First-principles data

Task: estimate the SOGGA result for H₆PdRb₂ (No. 225).
Answer: Poisson's ratio (Hill) 0.292, isotropic aggregate VP 2.820 km/s, vt (polycrystal) 1.528 km/s and elastic Debye temperature θD 199.0 K

Task: estimate the PBEsol result for Cl₆GeSr (No. 225).
Answer: Poisson's ratio (Hill) 0.354